PBEsol at r2SCAN's lattice gives the point defect O_i in bixbyite In2O3 (q = 0, point group C1) an oxygen–oxygen bond distance in the defect centre of 1.483 Å.
DFT (r2SCAN) predicts that a nearest-neighbor Sn_Hf–O_i pair in monoclinic HfO2 (P2_1/c) (q = +2, point group C1) has a smallest bond length r(O–O) in the defect center of 1.449 Å and a net spin magnetic moment of 0 μ_B.
r2SCAN+rVV10 gives an O atom (bonded to O, and to Si of the surface) of intact adsorbed O2 on pristine β-Si3N4(0001) (surface coverage 0.67 nm⁻²) (remark: the surface is metastable, as it has a lower form; at best metastable, as a reacted form is lower) a bond distance R(O–O) of 1.49 Å, an interatomic distance of the O-Si bond (adsorbate to substrate) of 1.69 Å and a perpendicular height above the outermost heavy atom of the adsorbate-free substrate of 1.0 Å.